formula & symmetry & measured & theory & remark & result \\
\hline
NaPrTiO4 & P4/nmm & - & DFT-HSE06 & 4f levels left out & theoretical smallest valence-to-conduction band separation at the same k-point 4.36 eV \\
MnScRuO$_{6}$ & No. 149 & - & DFT-r2SCAN & - & theoretical smallest valence-to-conduction band separation at the same k-point 1.25 eV \\
GaTaO$_{4}$ & No. 4 & - & DFT-HSE06 & - & theoretical smallest valence-to-conduction band separation at the same k-point 4.76 eV \\
CsMoO$_{2}$N & No. 57 & - & DFT-r2SCAN & - & theoretical smallest valence-to-conduction band separation at the same k-point 2.63 eV \\
Mn2ReO7 & R-3m & - & DFT-r2SCAN & - & theoretical smallest valence-to-conduction band separation at the same k-point 0.89 eV \\
RbKMo$_{2}$F$_{6}$ & No. 139 & - & r²SCAN+U & - & theoretical smallest valence-to-conduction band separation at the same k-point 2.24 eV \\
Li2MgTi3O8 & R3m & - & DFT-HSE06 & - & theoretical smallest valence-to-conduction band separation at the same k-point 4.27 eV \\
BaSO$_{4}$ & No. 139 & BaSO4 (rhombic, Pnma): density = 4.5 g/cm³ & DFT-HSE06 & - & theoretical smallest valence-to-conduction band separation at the same k-point 5.45 eV; crystal density 1.35 g/cm^3; formation energy ΔE$_{cp}$ relative to the most competing phases 234 meV/atom \\
K$_{2}$ZnGeO$_{4}$ & No. 82 & - & r²SCANh & - & theoretical smallest valence-to-conduction band separation at the same k-point 4.48 eV; crystal density 3.86 g/cm^3; formation energy ΔE$_{cp}$ relative to the most competing phases -25 meV/atom \\
ErAsTe & No. 62 & - & DFT-HSE06 & 4f levels left out & theoretical smallest valence-to-conduction band separation at the same k-point 0.58 eV \\
TlBaAsO4 & P212121 & - & HSEsol & - & theoretical smallest valence-to-conduction band separation at the same k-point 4.99 eV; crystal density 6.72 g/cm^3 \\
orthorhombic perovskite TmScO$_{3}$ & - & - & DFT-PBE & 4f levels left out & theoretical smallest valence-to-conduction band separation at the same k-point 4.59 eV \\
Tl$_{2}$CdBr$_{4}$ & No. 4 & - & DFT-HSE06 & - & theoretical smallest valence-to-conduction band separation at the same k-point 3.98 eV \\
AuBr & No. 138 & - & DFT-HSE06 & - & theoretical smallest valence-to-conduction band separation at the same k-point 2.53 eV \\
CoGa$_{2}$S$_{4}$ & No. 82 & - & DFT-r2SCAN & - & theoretical smallest valence-to-conduction band separation at the same k-point 1.76 eV \\
Ca$_{2}$ZnAs$_{2}$ & No. 36 & - & DFT-HSE06 & - & theoretical smallest valence-to-conduction band separation at the same k-point 1.64 eV \\